Ti3Mo (space group Immm) / GGA-PBEsol / D(E) averaged from about 0.2 eV below to about 0.2 eV above EF 1.351 states/eV per atom / average Fermi velocity 2.747 10⁵ m/s / Hill-averaged shear modulus GH 52.46 GPa / Hill Young's modulus EH 139.7 GPa / Poisson's ratio (Hill) 0.331 / polycrystalline longitudinal sound velocity 5.795 km/s